First-principles data

According to optB88-vdW//rev-vdW-DF2, the reaction Ir(cod)(Cp)* → Ir(cyclo[CCH2CH2CHCHCH2CH2CH])(Cp)* + H* on Ir(211) precovered with 1.6 (Cp) per nm² (1.82 nm² cell, cod: 1,5-cyclooctadiene) (remark: the same calculation in rev-vdW-DF2 missed its lab check on clean surfaces' barriers; the barrier may be far too high, as the path may not begin at the reactant's lowest pose; any barrier to entering the layer is left out) has an E_TS − E(gas-phase reactant) of -2.20 eV.

At the DFT (PBEsol) level, wurtzite Al0.75Sc0.25N with O on 6.25% of the anion sites and compensating vacancies on 2.08% of the cation sites ((0001) film at -2% biaxial strain, one quasi-random Al35Sc12N45O3 cell, uniform polarization reversal through the layered hexagonal structure) shows a P_sp (half the switching charge along c) of 122.8 μC/cm2.

According to HSE06 on r2SCAN geometries, F interstitial at the Sb-core 30° Shockley partial dislocation in cubic GaSb (space group F-43m, #216) (Burgers vector 1/6⟨112⟩, line along ⟨110⟩, glide plane (111), core structure: glide set, with its core atoms paired along the line, one defect per 17.3 Å of line) (remark: the same calculation in r2SCAN missed its lab check in Si; includes the potential of a charged line, which depends on the cell; an electronic state is unsure) has a defect–dislocation binding energy at E_F = E_V + 0.1 eV, positive for attraction of 0.76 eV and a defect–dislocation binding energy at E_F = E_V + 0.65 eV, positive for attraction of 0.84 eV.

According to HSE06 on r2SCAN+rVV10 geometries, a free-standing (112) slab of tetragonal (P42/nmc) ZrO2 with 8 cation layers (indexed on a 3.6 × 3.6 × 5.2 Å cell, with 1 × (O replaced by NH) on each face per 37 Å² cell) (remark: not checked against measurements; the bare film is only metastable; sensitive to the arrangement of H) has an IE shift vs. bare film (from bulk E_v, avg. of both faces) of -0.62 eV.

According to HSE06 + one-dimensional multiphonon theory, an Al_{Si}-O_{i} pair in c-Si (net spin 1 μB at charge 0 and 0 μB at charge -1) (remark: one charge is never the lowest (negative U); from an extrapolated curve; other routes probably dominate; such values missed their lab check badly, and real capture can be far faster) has an electron-capture cross section of the 0 charge state at room temperature, direct multiphonon process of 4.8e-20 cm², an electron-capture cross section of the 0 charge state at 150 K, direct multiphonon process of 4.5e-22 cm², an electron-capture cross section of the 0 charge state at 450 K, direct multiphonon process of 8.6e-19 cm², an electron trapping coefficient at room temperature via direct multiphonon emission, trap charge state 0 prior to capture of 9.9e-13 cm³/s and an E_a of the electron capture cross section around 300 K, defect initially in charge state 0 of 0.19 eV.

At the transition-state theory with Eckart tunneling on ωB97M-V//ωB97X-D3(BJ) level, the gas-phase protolysis InCp + HBr → InBr + CpH (remark: this method missed its lab check on rates) shows a decadic logarithm of the fraction of reactive collisions in the infinite-pressure limit at 100 °C of -8.8, a decadic logarithm of the fraction of reactive collisions in the infinite-pressure limit at 200 °C of -7.7, a decadic logarithm of the fraction of reactive collisions in the infinite-pressure limit at 300 °C of -6.9 and a decadic logarithm of the fraction of reactive collisions in the infinite-pressure limit at 400 °C of -6.4.

At the DD-r2SCAN + one-dimensional multiphonon theory with HSE06 coupling level, Co_{Si} in 3C-SiC (net spin 0 μB at charge +1 and 1 μB at charge 0) (remark: a lower electronic state was found; from an extrapolated curve; other routes probably dominate; such values missed their lab check badly, and real capture can be far faster) shows an electron-capture cross section of the +1 charge state at room temperature, direct multiphonon process of 1e-18 cm².

At the r2SCAN meta-GGA level, an O atom (bonded to 2 In, 1 Ga and 1 Zn; 3.81 Å from the defect) at an O vacancy with one H 3.2 Å away (charge -1; as H on metal; the missing O was bonded to 3 In and 1 Ga; the metals nearest to the vacant site are Zn at 1.4 Å, In at 1.8 Å, In at 2.3 Å, Ga at 3.0 Å and Ga at 3.5 Å) in amorphous InGaZnO4 with a low mass density of 5.53 g cm⁻³ (remark: such values missed their lab check; a learned potential made the glass; metals trap two of the electrons, and in HSE06 such forms are almost never as stable as charge +1; includes a lasting rearrangement of the glass) shows a C_Q (e²qQ/h) of ¹⁷O of -1.87 MHz and a quadrupolar asymmetry of 0.17.

At the rev-vdW-DF2 level, the band of the wag of H bonded to B and Mo (2 modes per cell) at the reacting site after the step BH3 → BH2* + H* on clean Mo(110) (1.1 nm² cell) (remark: such values missed their lab check in r2SCAN+rVV10; the product may have lower forms) shows an intensity-weighted centroid of the harmonic frequencies of 431 cm^-1.

According to DFT (PBEsol), the band of the rock of CH3 bonded to N (mixed with the antisymmetric N-C stretch of CH3 bonded to N; the 2nd highest in wavenumber of 3 such; 10 modes per cell) at the reacting site after the step Hf(NMe2)4 → Hf(NMe2)3* + NMe2* on clean GaN(10-10) slab (1.0 nm² cell) (remark: not checked against measurements; the product may have lower forms) has an out-of-plane IR intensity per cell of 4.9 km/mol.

According to LAK ΔSCF on r2SCAN geometries, a random atom in amorphous In-Ga-Zn-O (In:Ga:Zn = 1:1:4) (defect-free) (remark: not checked against measurements; a learned potential made the glass) has a Ga 2p BE shift vs. the defect-free film's Ga mean (average of 12 sites) of 0.00 eV, a lowest Ga 2p core-level shift among 12 sites, relative to the mean Ga 2p binding energy of the defect-free film of -0.41 eV, an E_b(Ga 2p, highest of 12 sites) − E_b(Ga 2p, defect-free film mean) of 0.47 eV, a dispersion (1 s.d.) of gallium 2p core-level shifts among 12 sites of 0.26 eV, an In 3d BE shift vs. the defect-free film's In mean (average of 12 sites) of -0.05 eV and a lowest In 3d core-level shift among 12 sites, relative to the mean In 3d binding energy of the defect-free film of -0.34 eV.

According to HSE06 ΔSCF on r2SCAN+rVV10 geometries, a surface O atom (bonded to Zn, and to W of the adsorbate; 0.2 Å above the adsorbate-free surface's top heavy atom) beside the adsorbed product of the step O-H* + WF6 → O-WF5* + HF on hydroxylated hexagonal (wurtzite) ZnO(10-10) with terminal OH at 3.0, bridging OH at 3.0 and H2O at 3.0 per nm² (coverage 0.75 per nm²) (remark: its lab check passed, but had no case like this; the product may have lower forms; less sure, as electrons probably drifted into a level that the hole pulls down) has an O 1s core ionization energy (relative to the vacuum level of the surface with no adsorbate, calibrated using one experimental peak) of 536.77 eV and an O 1s relative binding energy (substrate line set to zero) of 1.81 eV.